Computed values

ωB97M-V//r2SCAN+rVV10 run on a-SiO2 in the dried state (surface concentration of free OH: 1.4/nm²) with Si sites that are strained and exposed, reaction Ru(tmm)(CO)3 → Ru(tmm)(CO)2* + CO (Ru(tmm)(CO)3 = tricarbonyl(trimethylenemethane)ruthenium) at a full inhibitor layer of aniline (bound by aniline → C6H6N* + H*; 1.4 per nm²), lateral cell area: 1.45 nm² (remark: not checked against measurements; an unconfirmed saddle; one patch of a glass that a learned potential made; the slab has a lower form) finished: transition-state energy (relative to the separated reactants) = 1.03 eV, activation barrier (from the adsorbed state) = 1.74 eV, shift of the transition-state energy by the inhibitor (inhibited less uninhibited surface, each at its best site) = 0.04 eV